First-principles data

HSE06 predicts that Se2O2F2 [C2] has an electronic part of the relative permittivity (εel) of 3.84, a refr. index of 1.96, a birefringence magnitude of 0.417, a below-bandgap Fresnel reflectance of 0.105 and an electronic polarizability αe of 10.9 Å³ per formula unit.
r2SCAN and r2SCAN+rVV10 gives K2Au2P2Se6 [C2/m] an electronic part of the relative permittivity (εel) of 6.19, a refr. index of 2.49, a birefringence magnitude of 0.136, a below-bandgap Fresnel reflectance of 0.182, an electronic polarizability αe of 48.3 Å³ per formula unit and a highest polar LO phonon frequency of 487 1/cm.
r2SCAN+U and HSE06 predicts that CaMn2O4 marokite has an electronic part of the relative permittivity (εel) of 4.81, an ε_ionic of 10.1, a refr. index of 2.19, a birefringence magnitude of 0.120, a below-bandgap Fresnel reflectance of 0.140 and an electronic polarizability αe of 10.2 Å³ per formula unit. In the lab, it shows a refractive index of 2.07 (marokite, at 589 nm, least principal value).
r2SCAN predicts that BaLa2F8 [C2/m] has an electronic part of the relative permittivity (εel) of 2.50, an ε_ionic of 17.7, a refr. index of 1.58, a birefringence magnitude of 0.039, a below-bandgap Fresnel reflectance of 0.051 and an electronic polarizability αe of 14.0 Å³ per formula unit.
r2SCAN and r2SCAN+rVV10 gives CdZnSe2 [Pnma] (remark: has imaginary modes) an electronic part of the relative permittivity (εel) of 7.12, a refr. index of 2.67, a birefringence magnitude of 0.121, a below-bandgap Fresnel reflectance of 0.207, an electronic polarizability αe of 15.6 Å³ per formula unit and a highest polar LO phonon frequency of 243 1/cm.
HSE06 predicts that Ba2GaTaO6 [Fm-3m] has an electronic part of the relative permittivity (εel) of 4.29, a refr. index of 2.07, a birefringence magnitude of 0.000, a below-bandgap Fresnel reflectance of 0.122 and an electronic polarizability αe of 16.4 Å³ per formula unit.
HSE06 predicts that Na2PtC2 [P-3m1] has an electronic part of the relative permittivity (εel) of 7.16, a refr. index of 2.68, a birefringence magnitude of 1.655, a below-bandgap Fresnel reflectance of 0.208 and an electronic polarizability αe of 14.5 Å³ per formula unit.
HSE06 gives C10H12Nd2O14 [P-1] an electronic part of the relative permittivity (εel) of 2.62, a refr. index of 1.62, a birefringence magnitude of 0.074, a below-bandgap Fresnel reflectance of 0.056 and an electronic polarizability αe of 30.9 Å³ per formula unit.
HSE06 gives BaNp(PO4)2 [C2/c] an electronic part of the relative permittivity (εel) of 3.23, a refr. index of 1.80, a birefringence magnitude of 0.124, a below-bandgap Fresnel reflectance of 0.081 and an electronic polarizability αe of 16.1 Å³ per formula unit.
r2SCAN gives Cu2HfTe2S [C2/m] an electronic part of the relative permittivity (εel) of 11.0, an ε_ionic of 3.02, a refr. index of 3.32, a birefringence magnitude of 0.519, a below-bandgap Fresnel reflectance of 0.288 and an electronic polarizability αe of 25.6 Å³ per formula unit.
HSE06 gives Y7CoI12 [R-3] an electronic part of the relative permittivity (εel) of 6.15, a refr. index of 2.48, a birefringence magnitude of 0.180, a below-bandgap Fresnel reflectance of 0.181 and an electronic polarizability αe of 110 Å³ per formula unit.
r2SCAN+U and HSE06 predicts that DyCrO4 [I4122] has an electronic part of the relative permittivity (εel) of 4.08, an ε_ionic of 9.10, a refr. index of 2.02, a birefringence magnitude of 0.218, a below-bandgap Fresnel reflectance of 0.114 and an electronic polarizability αe of 9.52 Å³ per formula unit.
HSE06 gives Ba2Ta2O7 [Cmcm] an electronic part of the relative permittivity (εel) of 4.08, a refr. index of 2.02, a birefringence magnitude of 0.111, a below-bandgap Fresnel reflectance of 0.114 and an electronic polarizability αe of 19.7 Å³ per formula unit.
r2SCAN gives Ca(AsF6)F [P-1] an electronic part of the relative permittivity (εel) of 2.10, an ε_ionic of 3.76, a refr. index of 1.45, a birefringence magnitude of 0.017, a below-bandgap Fresnel reflectance of 0.034 and an electronic polarizability αe of 7.25 Å³ per formula unit.
HSE06 gives LiPb2B5O10 [P21/m] an electronic part of the relative permittivity (εel) of 3.26, a refr. index of 1.80, a birefringence magnitude of 0.042, a below-bandgap Fresnel reflectance of 0.082 and an electronic polarizability αe of 20.9 Å³ per formula unit.
r2SCAN predicts that LuScO3 [P63cm] has an electronic part of the relative permittivity (εel) of 4.05, an ε_ionic of 11.8, a refr. index of 2.01, a birefringence magnitude of 0.060, a below-bandgap Fresnel reflectance of 0.113 and an electronic polarizability αe of 7.77 Å³ per formula unit.
r2SCAN+rVV10 and HSE06 gives GdOBr [P4/nmm] an electronic part of the relative permittivity (εel) of 4.03, an ε_ionic of 8.17, a refr. index of 2.01, a birefringence magnitude of 0.121, a below-bandgap Fresnel reflectance of 0.112 and an electronic polarizability αe of 7.32 Å³ per formula unit.
r2SCAN and r2SCAN+rVV10 gives SrIn2S4 [Fddd] an electronic part of the relative permittivity (εel) of 5.16, an ε_ionic of 4.57, a refr. index of 2.27, a birefringence magnitude of 0.268, a below-bandgap Fresnel reflectance of 0.151 and an electronic polarizability αe of 25.0 Å³ per formula unit.
r2SCAN predicts that CaSc2S4 [Cmcm] has an electronic part of the relative permittivity (εel) of 6.82, a refr. index of 2.61, a birefringence magnitude of 0.055, a below-bandgap Fresnel reflectance of 0.199, an electronic polarizability αe of 22.9 Å³ per formula unit and a highest polar LO phonon frequency of 407 1/cm.
r2SCAN and r2SCAN+rVV10 predicts that Cs2PdBi2 [Cmcm] has an electronic part of the relative permittivity (εel) of 9.24, an ε_ionic of 4.36, a refr. index of 3.04, a birefringence magnitude of 0.567, a below-bandgap Fresnel reflectance of 0.255 and an electronic polarizability αe of 34.9 Å³ per formula unit.
r2SCAN predicts that PtAsP [P213] has an electronic part of the relative permittivity (εel) of 19.8, an ε_ionic of 3.25, a refr. index of 4.45, a birefringence magnitude of 0.000, a below-bandgap Fresnel reflectance of 0.401 and an electronic polarizability αe of 10.4 Å³ per formula unit.
r2SCAN and r2SCAN+rVV10 predicts that MgSc2Te4 [Fd-3m] has an electronic part of the relative permittivity (εel) of 8.34, an ε_ionic of 6.98, a refr. index of 2.89, a birefringence magnitude of 0.000, a below-bandgap Fresnel reflectance of 0.236 and an electronic polarizability αe of 37.1 Å³ per formula unit.
r2SCAN gives PbBiO(PO4) [P-1] an electronic part of the relative permittivity (εel) of 4.06, an ε_ionic of 16.7, a refr. index of 2.02, a birefringence magnitude of 0.062, a below-bandgap Fresnel reflectance of 0.113 and an electronic polarizability αe of 14.7 Å³ per formula unit.
r2SCAN and r2SCAN+rVV10 predicts that Sr2Mg2As3 [C2/m] has an electronic part of the relative permittivity (εel) of 8.31, an ε_ionic of 6.43, a refr. index of 2.88, a birefringence magnitude of 0.170, a below-bandgap Fresnel reflectance of 0.235 and an electronic polarizability αe of 30.5 Å³ per formula unit.